We ran r2SCAN+rVV10 on the etch step *AlCl + *O + HF(g) + H2O(g) → *AlCl-F + *O-H + H2O(g) (HF splitting its H-F bond over AlCl and O, with H2O as the proton's relay) on chlorinated α-Al$_{2}$O$_{3}$(0001) (terminal Cl: 5.1 nm⁻², bridging OH: 5.1 nm⁻²) (1.37 nm² cell) and found that its length of the new Al-F bond in the product is 1.76 Å and its length of the new O-H bond in the product is 0.97 Å.